DFT results

With r2SCAN, we obtain for La8PtSn2 (C2/m) an avg. Bader charge (La) of 0.77 e, an avg. Bader charge (Pt) of -2.38 e and an avg. Bader charge (Sn) of -1.91 e.
Calculations on Tl3YbCl6 (#14) with r²SCAN+rVV10 yield an avg. Bader charge (Tl) of 0.77 e, an avg. Bader charge (Yb) of 2.04 e and an avg. Bader charge (Cl) of -0.72 e.
With r2SCAN, we obtain for Pt2B (Pnnm) an avg. Bader charge (Pt) of -0.21 e and an avg. Bader charge (B) of 0.42 e.
With r2SCAN, we obtain for TlBiPa2O8 (#82) an avg. Bader charge (Tl) of 1.68 e, an avg. Bader charge (Bi) of 2.07 e, an avg. Bader charge (Pa) of 3.00 e and an avg. Bader charge (O) of -1.22 e.
With r2SCAN, we obtain for tilasite (CaMg(AsO4)F) an avg. Bader charge (Ca) of 1.66 e, an avg. Bader charge (Mg) of 1.78 e, an avg. Bader charge (As) of 2.82 e, an avg. Bader charge (O) of -1.35 e and an avg. Bader charge (F) of -0.89 e.
With r2SCAN, we obtain for Zr2Ru4Ga3 (#12) an avg. Bader charge (Zr) of 1.59 e, an avg. Bader charge (Ru) of -0.88 e and an avg. Bader charge (Ga) of 0.12 e.
With r2SCAN, we obtain for U3Pt4Ga2 (C2/m) an avg. Bader charge (U) of 1.56 e, an avg. Bader charge (Pt) of -1.30 e and an avg. Bader charge (Ga) of 0.25 e.
Calculations on MgCo2B2 (#70) with r2SCAN yield an avg. Bader charge (Mg) of 1.66 e, an avg. Bader charge (Co) of -0.44 e and an avg. Bader charge (B) of -0.39 e.
Calculations on NdPdGe2 (#63) with r2SCAN yield an avg. Bader charge (Nd) of 1.59 e, an avg. Bader charge (Pd) of -0.87 e and an avg. Bader charge (Ge) of -0.36 e.
With r2SCAN, we obtain for Ca2CuGa6 (#164) an avg. Bader charge (Ca) of 1.33 e, an avg. Bader charge (Cu) of -0.42 e and an avg. Bader charge (Ga) of -0.37 e.
With r²SCAN+rVV10, we obtain for Mg2Al2Se4S (#164) an avg. Bader charge (Mg) of 1.70 e, an avg. Bader charge (Al) of 2.21 e, an avg. Bader charge (Se) of -1.53 e and an avg. Bader charge (S) of -1.69 e.
With r²SCAN+rVV10, we obtain for Mg(NH3)2I2 (#12) an avg. Bader charge (Mg) of 1.71 e, an avg. Bader charge (N) of -1.28 e, an avg. Bader charge (H) of 0.41 e and an avg. Bader charge (I) of -0.81 e.
Calculations on La5Ge5Si2 (#12) with r2SCAN yield an avg. Bader charge (La) of 1.39 e, an avg. Bader charge (Ge) of -1.12 e and an avg. Bader charge (Si) of -0.67 e.
With r²SCAN+U, we obtain for FeP3O9 (#2) an avg. Bader charge (Fe) of 2.08 e, an avg. Bader charge (P) of 3.88 e and an avg. Bader charge (O) of -1.53 e.
With r2SCAN, we obtain for WMoC2 (Imm2) an avg. Bader charge (W) of 1.49 e, an avg. Bader charge (Mo) of 1.31 e and an avg. Bader charge (C) of -1.40 e.
With r²SCAN+rVV10, we obtain for Sr2GaSnP (#11) an avg. Bader charge (Sr) of 1.42 e, an avg. Bader charge (Ga) of -0.10 e, an avg. Bader charge (Sn) of -1.12 e and an avg. Bader charge (P) of -1.62 e.